Ta2Nb2Mn [I4/mmm], Sc substituting for Ta, 1 in 10 by DFT (PBEsol) -> average DOS within approximately ±0.4 eV of the Fermi level 0.968 states/eV per atom
tetragonal Sc5SiTe4 [I4/m], substitutional germanium on the silicon site (Ge_Si), 1 out of 4 by r2SCAN meta-GGA -> average DOS within approximately ±0.4 eV of the Fermi level 0.530 states/eV per atom
orthorhombic Mo3TaTi (100) surface [Fmm2], thickness t = 9.5 Å by r2SCAN meta-GGA -> average distance from each atom to its closest neighbor 2.621 Å, slab thickness between the outermost nuclei 7.927 Å, closest atom–atom distance 2.535 Å
tetragonal Al4CoRh3 [P4/mmm], neutral rhodium-on-aluminum antisite (Rh_Al) (8-fold site), 32-atom host supercell, chemical potentials taken from the elemental phases by DFT (PBEsol) -> energy of formation 3.15 eV